Calculated properties

A tin substitutional on indium next to a gallium vacancy in CuAu-I ordered In0.5Ga0.5As in P-4m2, tetragonal (In and Ga in alternate (001) planes (the real alloy is mostly random), charge -2) was studied in r2SCAN (remark: such values missed their lab check, which had only other elements; one k-point can split like atoms by about 0.3 eV), where its initial-state In 3d binding-energy shift from the perfect crystal (one atom 3.5 Å from the defect's centre) equals -0.44 eV, its initial-state Ga 2p binding-energy shift from the perfect crystal (one atom 3.5 Å from the defect's centre) equals -0.49 eV, its initial-state In 3d binding-energy shift from the perfect crystal (one atom 3.6 Å from the defect's centre) equals -0.47 eV, its initial-state In 3d binding-energy shift from the perfect crystal (mean over 2 atoms 4.5 Å from the defect's centre) equals -0.54 eV, its initial-state In 3d binding-energy shift from the perfect crystal (mean over 2 atoms 5.4 Å from the defect's centre) equals -0.55 eV and its initial-state Ga 2p binding-energy shift from the perfect crystal (mean over 2 atoms 5.4 Å from the defect's centre) equals -0.64 eV.
Within r2SCAN, an oxygen substitutional on phosphorus next to a tin substitutional on indium in zincblende indium(III) phosphide (charge 0) (remark: such values missed their lab check, which had only other elements; one k-point can split like atoms by about 0.3 eV) is found to have an initial-state In 3d binding-energy shift from the perfect crystal (mean over 3 atoms 2.7 Å from the defect's centre) of 0.32 eV, an initial-state P 2p binding-energy shift from the perfect crystal (mean over 3 atoms 3.6 Å from the defect's centre) of 0.01 eV, an initial-state P 2p binding-energy shift from the perfect crystal (mean over 5 atoms 4.1 Å from the defect's centre) of 0.08 eV, an initial-state In 3d binding-energy shift from the perfect crystal (mean over 5 atoms 4.5 Å from the defect's centre) of 0.02 eV and an initial-state P 2p binding-energy shift from the perfect crystal (mean over 3 atoms 4.8 Å from the defect's centre) of -0.05 eV.